DFT results

compound, symmetry, method, result
YIrZn, P-62m, r2SCAN, ε1 at 633 nm -2.8; imaginary permittivity ε″ at 633 nm 23
C14H12O4S, Cc, r2SCAN+rVV10, average QTAIM charge of C 0.07 e; average QTAIM charge of H 0.08 e; average QTAIM charge of O -1.30 e; average QTAIM charge of S 3.20 e
CaFePuO6, P-31c, r2SCAN+U shifted to the HSE06 gap, "refractive index perpendicular to the c axis at 589 nm 2.57; n (E ∥ c, λ = 589 nm) 2.20"
Y3Ti3Rh9Si2, P-62m, r2SCAN, "L* 77; CIE 1976 a* coordinate 0.00; b* (CIELAB color) 1; CIE 1976 a,b chroma 1"